{"formula": "Pt3Sb", "sg": "No. 139", "xc": "vdW-DF-C09", "remark": "doubtful: it includes the strain energy of another functional's geometry", "E_form [eV per atom]": -0.11}
{"formula": "Cs2SnGeI4Br2", "sg": "No. 47", "case": "1 + 1 superlattice", "xc": "GGA-PBE", "remark": "doubtful: it includes the strain energy of another functional's geometry", "E_form [eV per atom]": -1.04}
{"formula": "Fe2Co2NiPd", "sg": "P3m1", "case": "2 + 2 superlattice", "xc": "PET-OMat-S (machine-learned potential)", "E_form [eV per atom]": 0.06}
{"formula": "In2GaAlSb2As2", "sg": "No. 115", "case": "4 + 4 superlattice", "xc": "MS2", "remark": "doubtful: it includes the strain energy of another functional's geometry", "E_form [eV per atom]": -0.20}
{"formula": "NiRuSi4", "sg": "P4/nmm", "case": "2 + 2 superlattice", "xc": "GGA-PBE", "remark": "doubtful: it includes the strain energy of another functional's geometry", "E_form [eV per atom]": -0.31}
{"formula": "PbTl2GeTe2", "case": "2D sheet", "xc": "LDA", "remark": "doubtful: it includes the strain energy of another functional's geometry", "E_form [eV per atom]": 0.13}
{"formula": "YInN2", "sg": "No. 166", "xc": "GGA-PBE", "remark": "doubtful: it includes the strain energy of another functional's geometry", "E_form [eV per atom]": -0.70}
{"formula": "HfZrN", "sg": "No. 65", "case": "1 + 1 superlattice", "xc": "GGA-PBE", "remark": "doubtful: it includes the strain energy of another functional's geometry", "E_form [eV per atom]": -1.36}